DFT results

According to r²SCAN, oxygen vacancy with 2 incorporated hydrogen atoms near the interface of amorphous HfO2 on amorphous In2O3 (in the amorphous In2O3, 6.5 Å away from interface 1) (remark: one site in one model; a lower structure may be missing; the passivant doesn't stay bonded at the defect; a nearby site is lower; a lower state of another sort isn't counted; includes a wider rearrangement of the stack; an unsure charge correction; not checked against measurements) has a BE (positive if bound) vs. 2 separate interstitial H 4.9 Å into a-In2O3, EF set at the a-In2O3 VBM of 0.00 eV, a H binding energy, positive when bound, referenced to 2 separate H_i 4.9 Å into a-In2O3, EF at mid-gap of a-In2O3 of 0.00 eV and an interstitial-H binding energy (positive if bound) relative to 2 separate H_i 4.9 Å into amorphous In2O3, Fermi energy at the a-In2O3 CBM of 0.00 eV.